Calculations on CuCoAs2O7 in P1 with r2SCAN+U shifted to the HSE06 gap yield a long-wavelength refractive index of 1.90, an ion-clamped dielectric constant of 3.60, a refractive index at 589 nm of 1.97, a Δn(λ → ∞) of 0.103, an optical birefringence at 589 nm of 0.138 and an E_onset (direct absorption, α = 1/μm) of 2.73 eV.
Calculations on triclinic C11H13NO3S in P-1 with r2SCAN+rVV10 shifted to the HSE06 gap yield a long-wavelength refractive index of 1.74, an ion-clamped dielectric constant of 3.02, a refractive index at 589 nm of 1.77, a Δn(λ → ∞) of 0.349, an optical birefringence at 589 nm of 0.391 and an Abbe no. of 27.
Calculations on orthorhombic CeBS3 in Pna2_1 with r2SCAN shifted to the HSE06 gap yield a long-wavelength refractive index of 2.25, an ion-clamped dielectric constant of 5.06, a refractive index at 589 nm of 2.32, a Δn(λ → ∞) of 0.069, an optical birefringence at 589 nm of 0.072 and an Abbe no. of 25.
Calculations on monoclinic LiCeP4O12 in C2/c with r2SCAN+U shifted to the HSE06 gap yield a long-wavelength refractive index of 1.56, an ion-clamped dielectric constant of 2.43, a refractive index at 589 nm of 1.57, a Δn(λ → ∞) of 0.027, an optical birefringence at 589 nm of 0.027 and an Abbe no. of 97.
With r2SCAN shifted to the HSE06 gap, we obtain for monoclinic Na3AuIn3O8 (sodium gold indium oxide) in C2/m a long-wavelength refractive index of 2.08, an ion-clamped dielectric constant of 4.34, a refractive index at 589 nm of 2.58, a Δn(λ → ∞) of 0.307, an optical birefringence at 589 nm of 1.158 and an E_onset (direct absorption, α = 1/μm) of 2.11 eV.
With r2SCAN shifted to the HSE06 gap+SOC, we obtain for monoclinic KPbB5O9 in P2_1/c a long-wavelength refractive index of 1.68, an ion-clamped dielectric constant of 2.83, a refractive index at 589 nm of 1.71, a Δn(λ → ∞) of 0.037, an optical birefringence at 589 nm of 0.038 and an Abbe no. of 43.
With r2SCAN+rVV10 shifted to the HSE06 gap, we obtain for Cs3AtCl2 in P-3m1 a long-wavelength refractive index of 1.68, an ion-clamped dielectric constant of 2.81, a refractive index at 589 nm of 1.71, a Δn(λ → ∞) of 0.011, an optical birefringence at 589 nm of 0.012 and an Abbe no. of 29.
Calculations on rhombohedral RbBiIn2Br6 (rubidium bismuth indium bromide) in R3 with r2SCAN shifted to the HSE06 gap+SOC yield a long-wavelength refractive index of 2.15, an ion-clamped dielectric constant of 4.62, a refractive index at 589 nm of 2.33, a Δn(λ → ∞) of 0.028, an optical birefringence at 589 nm of 0.040 and an E_onset (direct absorption, α = 1/μm) of 2.43 eV.